Computed values

According to r2SCAN+D3(BJ)-ATM, Al6Rh6Si2Ge [R-3] has a mean density of states in a window of roughly ±0.4 eV centred on E_F of 0.374 states/eV per atom.
At the DFT (r2SCAN) level, substitutional As on the Si site (site 3 of 3) in PtIr3Y2Si4 [C222] (1 in 12) shows a mean density of states in a window of roughly ±0.4 eV centred on E_F of 0.409 states/eV per atom.
At the DFT (PBEsol) level, a neutral Mg vacancy in MgPd2Ga [P4/mmm] (32-atom cell) shows a mean density of states in a window of roughly ±0.4 eV centred on E_F of 0.385 states/eV per atom.
At the DFT (PBEsol) level, substitutional I on the Te site in Ag3SiTe4 [I-42m] (1 in 16) shows a mean density of states in a window of roughly ±0.4 eV centred on E_F of 0.426 states/eV per atom.
At the DFT (r2SCAN) level, Zn3Cu2Ag [P4/mmm] shows a mean density of states in a window of roughly ±0.4 eV centred on E_F of 0.219 states/eV per atom.
According to HSE06+D3(BJ), a neutral Te vacancy defect (site 4 of 4) in TiZr3Te8 [C2/m] (24-atom cell) has a mean density of states in a window of roughly ±0.4 eV centred on E_F of 0.353 states/eV per atom.
At the HISS level, substitutional C on the B site in Ga2Co21B6 [Fm-3m] (1 in 6) (remark: doubtful: the cells may be in different spin or electronic states, so their differences needn't come from the stated change) shows a mean density of states in a window of roughly ±0.4 eV centred on E_F of 0.158 states/eV per atom, a spin polarization ratio near the Fermi energy of 5.88 %, a net magnetic moment of the simulation cell (spin only) of 34.94 μ_B and a largest local magnetic moment (spin contribution) of 2.068 μ_B.
At the DFT (PBEsol) level, a neutral Mo vacancy defect (site 1 of 2) in Pt2Mo5Nb [P-4m2] (32-atom cell) shows a mean density of states in a window of roughly ±0.4 eV centred on E_F of 1.037 states/eV per atom.
According to vdW-DF-cx, Sn3Pd2 [P63/mmc] has a mean density of states in a window of roughly ±0.4 eV centred on E_F of 0.352 states/eV per atom.
According to DFT (PBEsol), a neutral Sn vacancy defect (site 3 of 3) in Sn4AgPt3Ba2 [P-4m2] (30-atom cell) has a mean density of states in a window of roughly ±0.4 eV centred on E_F of 0.510 states/eV per atom.
At the r2SCAN+rVV10 level, a neutral S vacancy defect (site 6 of 7) in Mo3ZrS7Te [P3m1] (36-atom cell) shows a mean density of states in a window of roughly ±0.4 eV centred on E_F of 0.260 states/eV per atom.
According to OFR2, SnFeMn2 [Cmcm] has a mean density of states in a window of roughly ±0.4 eV centred on E_F of 0.743 states/eV per atom, a spin polarization ratio near the Fermi energy of 15.49 % and a largest local magnetic moment (spin contribution) of 1.826 μ_B.